Calculated properties

formula	case	theory	remark	energy relative to the polar Pca21 film [meV per formula unit]
monoclinic (P21/c) HfO2	clamped to the polar phase's (001) plane at -1% biaxial strain, in its own lowest orientation	HSE06 on r²SCAN+rVV10 geometries	not checked against measurements	-56.5